{"formula": "(110)-oriented antiperovskite Sc₃InN surface", "sg": "#221", "xc": "r²SCAN", "WF [eV]": 2.80}
{"formula": "CuAu-ordered Ga₂AsP", "case": "gap: HSE06, wavelength: 589, thickness: 500", "xc": "r2SCAN with independent particles and HSE06's gap, at long wavelengths", "independent-particle refractive index in the long-wavelength limit": 3.11, "independent-particle birefringence Δn in the long-wavelength limit": 0.003}